Simulation summary

The initial uptake of methylsilane with no inhibitor on bare Si0.5Ge0.5(100), with buckled dimers (p(2×2)) versus amorphous SiO2 with 4.1 OH per nm² (precursor at 10 Pa) was studied in transition-state theory on optB88-vdW//r2SCAN+rVV10 (no better than guessing on published processes) (remark: r2SCAN+rVV10 missed its lab check on sticking probabilities; first steps on ideal surfaces, not a film's selectivity; one patch of a glass that a learned potential made; the limits are for a further step that takes 1 s or no time; the slab has a lower form; this approach missed its lab check on selectivity), where its lower limit of the log10 uptake rate ratio (bare SiGe to SiO<sub>2</sub>) at 500 °C equals 4.2, its lower limit of the log10 uptake rate ratio (bare SiGe to SiO<sub>2</sub>) at 600 °C equals 2.4, its upper limit at 500 °C of the common logarithm of the rate of uptake on the bare SiGe surface normalised to that on SiO<sub>2</sub> equals 6.7 and its upper limit at 600 °C of the common logarithm of the rate of uptake on the bare SiGe surface normalised to that on SiO<sub>2</sub> equals 6.1.